Simulation summary

formula & case & theory & remark & assigned motion's contribution to the vibrational band [%] \\
\hline
OCH$_3$-functionalized (101) face of α-cristobalite SiO$_2$ (4.9 groups/nm²) & band of the Si-O stretch of O bonded to C and Si (mixed with the O-C stretch of CH3 bonded to O; motion of the slab's own bonds; 8 modes per cell), 1.6 nm² cell & r2SCAN+rVV10 & less sure, as it couples to atoms that were held & 61 \\